With DFT-r2SCAN, we obtain for BaSr2(BO3)2 [No. 12] a ΔE_f of -2.99 eV atom⁻¹.
Calculations on CaPd2Ga3 [No. 191] with DFT-r2SCAN yield a ΔE_f of -0.68 eV atom⁻¹.
With r²SCAN+rVV10, we obtain for C21H17N [No. 2] a ΔE_f of 0.01 eV atom⁻¹.
With r²SCAN+rVV10, we obtain for Pu2Br3F [No. 12] a ΔE_f of -2.24 eV atom⁻¹.
With DFT-r2SCAN, we obtain for Na5AlO4 [Pmmn] a ΔE_f of -1.98 eV atom⁻¹.
With r²SCAN+rVV10, we obtain for K2CaCu2Cl6 [No. 12] a ΔE_f of -1.79 eV atom⁻¹.
With DFT-r2SCAN, we obtain for PdBr3F [No. 12] a ΔE_f of -0.51 eV atom⁻¹.
Calculations on Ce3Ag4Ge4 [No. 71] with DFT-r2SCAN yield a ΔE_f of -0.57 eV atom⁻¹.
With r²SCAN+rVV10, we obtain for SrSeBr [No. 64] a ΔE_f of -1.96 eV atom⁻¹.
With r²SCAN+U, we obtain for CrNbF6 [P-1] a ΔE_f of -3.06 eV atom⁻¹.
Calculations on Heusler LiAg2In [Fm-3m] with DFT-r2SCAN yield a ΔE_f of -0.22 eV atom⁻¹.
With DFT-r2SCAN, we obtain for Pd3Ag [No. 25] a ΔE_f of -0.01 eV atom⁻¹.
Calculations on Y2Ir4Ga3Sn [No. 115] with DFT-r2SCAN yield a ΔE_f of -0.74 eV atom⁻¹.
Calculations on RbAg2FeF8 [No. 2] with r²SCAN+U yield a ΔE_f of -2.02 eV atom⁻¹.
With r²SCAN+U, we obtain for MgNiPdO4 [Imma] a ΔE_f of -1.49 eV atom⁻¹.
With r²SCAN+rVV10, we obtain for K4Y3NpSe8 [No. 166] a ΔE_f of -1.99 eV atom⁻¹.
With r²SCAN+rVV10, we obtain for BaAu2AsSe4 [I222] a ΔE_f of -0.60 eV atom⁻¹.
Calculations on Ag2Cu(SeO3)2 [No. 12] with r²SCAN+rVV10 yield a ΔE_f of -0.64 eV atom⁻¹.
With DFT-r2SCAN, we obtain for BaSr2Pd2 [No. 127] a ΔE_f of -0.47 eV atom⁻¹.
Calculations on ScZrAu2Ga2 [No. 187] with DFT-r2SCAN yield a ΔE_f of -0.74 eV atom⁻¹.
Calculations on Pb2SICl [No. 156] with r²SCAN+rVV10 yield a ΔE_f of -0.85 eV atom⁻¹.
Calculations on AgCoPuCl6 [No. 163] with r²SCAN+U yield a ΔE_f of -1.54 eV atom⁻¹.
With r²SCAN+rVV10, we obtain for Rb3Sm2ErTe6 [C2/m] a ΔE_f of -1.66 eV atom⁻¹.
With DFT-r2SCAN, we obtain for Pd8SnAs2 [No. 12] a ΔE_f of -0.41 eV atom⁻¹.
With DFT-r2SCAN, we obtain for TbMnGe [Pnma] a ΔE_f of -0.71 eV atom⁻¹.
With r²SCAN+rVV10, we obtain for Ca6Sn2NS [Fm-3m] a ΔE_f of -1.22 eV atom⁻¹.
With r²SCAN+rVV10, we obtain for K2TcOCl5 [Pnma] a ΔE_f of -1.68 eV atom⁻¹.
Calculations on NdCu2Si2 [I4/mmm] with DFT-r2SCAN yield a ΔE_f of -0.63 eV atom⁻¹.
With DFT-r2SCAN, we obtain for CsLi3Y2S5 [No. 63] a ΔE_f of -1.97 eV atom⁻¹.
Calculations on ZrSnSe4 [Cmc21] with r²SCAN+rVV10 yield a ΔE_f of -0.96 eV atom⁻¹.
Calculations on C10H14CuN2O6Se [P-1] with r²SCAN+rVV10 yield a ΔE_f of -0.40 eV atom⁻¹.
Calculations on TaW2 [No. 12] with DFT-r2SCAN yield a ΔE_f of -0.10 eV atom⁻¹.